formula, symmetry, case, theory, remark, result, experiment
tetragonal Zn2TiO4, -, -, DD-r²SCANH, -, theoretical largest eigenvalue gap in the neighborhood of the Fermi level 4.910 eV; theoretical HOMO-LUMO energy gap ΔEHL 4.910 eV, "Zn2TiO4 (cubic inverse spinel, Fd-3m): optical gap = 3.56 eV (direct Tauc plot, phase assigned within multiphase powder, diffuse reflectance Tauc plot)"
Zr2TiGeO8, #35, -, r²SCANh, -, theoretical largest eigenvalue gap in the neighborhood of the Fermi level 3.496 eV; theoretical HOMO-LUMO energy gap ΔEHL 3.496 eV, -
Ni2GeO4, Fd-3m, "Be substituting for Ni, 1 in 8", GW (G₀W₀@r²SCAN), -, theoretical largest eigenvalue gap in the neighborhood of the Fermi level 3.563 eV; theoretical HOMO-LUMO energy gap ΔEHL 3.563 eV, -
Cs2MnF2Cl4, #139, "H_i (q = 0) center, supercell of 36 atoms", DD-r²SCANH, -, theoretical largest eigenvalue gap in the neighborhood of the Fermi level 2.663 eV; theoretical HOMO-LUMO energy gap ΔEHL 2.663 eV; net spin magnetisation per cell 13 Bohr magnetons; maximum local spin moment 3.134 Bohr magnetons, -
monoclinic CoGeO3, -, "Al_Ge center, substitution level 1/8", r²SCAN0, doubtful, theoretical largest eigenvalue gap in the neighborhood of the Fermi level 1.974 eV, -
Cd2Zn4S5Se, #8, -, DFT (PBEsol), -, theoretical largest eigenvalue gap in the neighborhood of the Fermi level 0.605 eV; theoretical HOMO-LUMO energy gap ΔEHL 0.605 eV, -
α-Mg2C3, -, "Mo_Mg center, substitution level 1/16", HSE06 hybrid DFT, doubtful: the cell isn't fully relaxed, theoretical largest eigenvalue gap in the neighborhood of the Fermi level 1.190 eV; theoretical HOMO-LUMO energy gap ΔEHL 1.190 eV, -
ordered AgGaS0.5Se1.5, #5, -, optB88-vdW, -, theoretical largest eigenvalue gap in the neighborhood of the Fermi level 0.540 eV; theoretical HOMO-LUMO energy gap ΔEHL 0.540 eV, -